First-principles data

α-tellurium dioxide in P41212, Re dopant on a Te site (Re(Te)), 1 of 8 replaced
functional: PBEsol+SOC
remark: doubtful: the moment doesn't fit the electron count, so bands are partly filled on this k-mesh
net spin moment of the cell: 2.817 μB
largest spin moment on one atom: 2.086 μB
largest orbital moment on one atom, in size: 0.182 μB

monoclinic Ba2LaNbO6 in P21/c, neutral antisite Nb on the La sublattice (Nb(La)), supercell of 40 atoms
functional: r2SCAN+rVV10
remark: doubtful: the moment doesn't fit the electron count, so bands are partly filled on this k-mesh
net spin moment of the cell: 0.887 μB
largest spin moment on one atom: 0.446 μB

tetragonal La2CrIr3P4 in P-4m2, neutral La vacancy (V(La)), supercell of 30 atoms
functional: r2SCAN
remark: not the ground state; doubtful
net spin moment of the cell: 7.728 μB

tetragonal H4NI, S dopant on an I site (S(I)), 1 of 8 replaced
functional: rVV10
net spin moment of the cell: 1 μB
largest spin moment on one atom: 0.479 μB

cubic Sr2ZrMnO6 in Fm-3m, F dopant on an O site (F(O)), 1 of 24 replaced
functional: PBEsol
remark: not the ground state
net spin moment of the cell: 11 μB
largest spin moment on one atom: 2.325 μB

orthorhombic InGa2AlAs4 in Pmm2, Fe dopant on a Ga site (Fe(Ga)) (site 1 of 2), 1 of 8 replaced
functional: r2SCAN+rVV10
net spin moment of the cell: 5 μB
largest spin moment on one atom: 3.596 μB

ordered inverse spinel magnesium orthotitanate, Bi dopant on a Ti site (Bi(Ti)), 1 of 4 replaced
functional: r2SCAN-L
remark: doubtful: the moment doesn't fit the electron count, so bands are partly filled on this k-mesh
net spin moment of the cell: 0.582 μB
largest spin moment on one atom: 0.122 μB

monoclinic Rb4AuICl2 in P2/m, Te dopant on a Cl site (Te(Cl)) (site 2 of 2), 1 of 8 replaced
functional: r2SCAN
net spin moment of the cell: 1 μB
largest spin moment on one atom: 0.767 μB

orthorhombic AgCu2PS4 in Pmn21, Pt dopant on a Cu site (Pt(Cu)), 1 of 8 replaced
functional: AM05
net spin moment of the cell: 0.999 μB
largest spin moment on one atom: 0.335 μB

B-tantalum pentoxide, Cd dopant on a Ta site (Cd(Ta)), 1 of 8 replaced
functional: PBEsol
net spin moment of the cell: 3 μB
largest spin moment on one atom: 0.893 μB

rhombohedral KCrSeTe in R3m, neutral K vacancy (V(K)), supercell of 28 atoms
functional: PBEsol
remark: doubtful: the moment doesn't fit the electron count, so bands are partly filled on this k-mesh
net spin moment of the cell: 20.44 μB
largest spin moment on one atom: 3.009 μB

MgZnO2 in P63mc, neutral Zn vacancy, 32-atom cell
functional: r2SCAN+D3(BJ)
net spin moment of the cell: 2 μB
largest spin moment on one atom: 0.479 μB

WC-type zirconium monotelluride, vanadium dopant on a Zr site, 1 of 18 replaced
functional: HSE12
net spin moment of the cell: 1.993 μB
largest spin moment on one atom: 2.624 μB

cubic Ru3Sn7 in Im-3m, Fe dopant on a Sn site (Fe(Sn)) (7-fold site), 1 of 28 replaced
functional: r2SCAN+rVV10
remark: doubtful: the moment doesn't fit the electron count, so bands are partly filled on this k-mesh
net spin moment of the cell: 3.75 μB
largest spin moment on one atom: 3.355 μB

B20 ruthenium monosilicide, vanadium dopant on a Ru site, 1 of 16 replaced
functional: MVS
net spin moment of the cell: 3.009 μB
largest spin moment on one atom: 1.689 μB

orthorhombic Zn2MnPN4 in Fmm2, In dopant on a Zn site (In(Zn)), 1 of 8 replaced
functional: r2SCANh
remark: doubtful
net spin moment of the cell: 0.000 μB
largest spin moment on one atom: 4.005 μB

hexagonal delafossite ScCuO2, Au dopant on a Sc site (Au(Sc)), 1 of 8 replaced
functional: PBEsol+U
remark: doubtful: the moment doesn't fit the electron count, so bands are partly filled on this k-mesh
net spin moment of the cell: 1.628 μB
largest spin moment on one atom: 0.644 μB

MgAl2O4 in Cmcm, Ta substituting for Al, 1 in 12
functional: TASK
net spin moment of the cell: 1.996 μB
largest spin moment on one atom: 1.408 μB

K3NaFe2O8 in P-3m1, Os substituting for Fe, 1 in 4
functional: PBEsol+SOC
remark: doubtful: the moment doesn't fit the electron count, so bands are partly filled on this k-mesh
net spin moment of the cell: 7.475 μB
largest spin moment on one atom: 1.230 μB
largest orbital moment on one atom, in size: 0.173 μB

fergusonite lanthanum niobate, Gd dopant on a La site (Gd(La)), 1 of 4 replaced
functional: r2SCAN
net spin moment of the cell: 7 μB
largest spin moment on one atom: 6.753 μB

double perovskite Sr2CoNbO6 in Fm-3m, neutral antisite Co on the Nb sublattice (Co(Nb)), supercell of 40 atoms
functional: BLYP
net spin moment of the cell: 6 μB
largest spin moment on one atom: 2.647 μB

orthorhombic BeSiN2 in Pna21, Mn substituting for Be, 1 in 8
functional: r2SCAN
net spin moment of the cell: 5 μB
largest spin moment on one atom: 3.958 μB

Nb3NiSe6 in P6322, Ga substituting for Ni, 1 in 4
functional: HISS
remark: not the ground state
net spin moment of the cell: 5.365 μB
largest spin moment on one atom: 1.496 μB

tetragonal Cs2AuH5 in I4mm, Ba dopant on a Cs site (Ba(Cs)), 1 of 8 replaced
functional: LDA
remark: doubtful
net spin moment of the cell: 0.392 μB
largest spin moment on one atom: 0.025 μB

HfGeO4 in I41/a, Mn substituting for Hf, 1 in 4
functional: r2SCAN+rVV10
net spin moment of the cell: 3 μB
largest spin moment on one atom: 2.792 μB

tetragonal Zr3GeO8 in I-42m, Mo dopant on a Ge site (Mo(Ge)), 1 of 4 replaced
functional: r2SCAN+D3(BJ)
net spin moment of the cell: 2 μB

orthorhombic RbKAuBi in Ama2, Sn dopant on a Bi site (Sn(Bi)), 1 of 8 replaced
functional: mBEEF
net spin moment of the cell: 1 μB
largest spin moment on one atom: 0.243 μB

hexagonal SiO2 (silica) in P6322, Br dopant on an O site (Br(O)) (site 1 of 2), 1 of 24 replaced
functional: r2SCAN
net spin moment of the cell: 1.003 μB
largest spin moment on one atom: 0.187 μB

rhombohedral SrBi2ZrO6 in R3, neutral antisite Bi on the Sr sublattice (Bi(Sr)), supercell of 40 atoms
functional: r2SCAN
net spin moment of the cell: 1 μB
largest spin moment on one atom: 0.189 μB

trigonal Cd7ZnSe5Te3 in P3m1, neutral Cd vacancy (V(Cd)) (site 6 of 7), supercell of 48 atoms
functional: r2SCAN
remark: doubtful
net spin moment of the cell: 0.137 μB
largest spin moment on one atom: 0.030 μB

hexagonal InGaO3 in P63/mmc, Co substituting for Ga, 1 in 8
functional: r2SCAN
net spin moment of the cell: 4 μB
largest spin moment on one atom: 2.958 μB

orthorhombic magnesium germanium nitride in Pna21, In dopant on a Ge site (In(Ge)), 1 of 8 replaced
functional: r2SCAN
net spin moment of the cell: 0.948 μB
largest spin moment on one atom: 0.203 μB